formula, symmetry, system, method, remark, result
free-standing (112) slab of tetragonal (P42/nmc) Hf0.5Zr0.5O2 with 8 cation layers, -, "indexed on a 3.6 × 3.6 × 5.2 Å cell, Hf and Zr in alternate planes, with 1 × (3 O replaced by 2 N) on each face per 37 Å² cell", r2SCAN+rVV10, "not checked against measurements; it may have no barrier to the lower form; rough, as the bare film leaves this phase; only metastable", "net energy cost per swap of 3 O in the bare film for 2 N, supplied by NH3 with loss of H2O (negative if downhill) 4.906 eV"
wurtzite GaN, #186, "boron substitutional on gallium paired with a gallium vacancy, charge -3, C1 symmetry, local vibrational mode: the 6th highest of 6 found about its light atoms, in a phonon gap", r²SCAN, "its lab check passed, but had no case like this; the defect has a further local mode, which wasn't calculated; further local modes may be missing", ¹¹B→¹⁰B isotope shift of the harmonic frequency for the defect's B atom 4.7 1/cm; harmonic ¹⁴N → ¹⁵N isotope shift for an N atom 1.73 Å from the defect B atom -6.4 1/cm